Simulation summary

LiScSn (P6$_{3}$/mmc), no spin; DFT-r2SCAN; modulus of rigidity (G) 52 GPa; E-modulus 121 GPa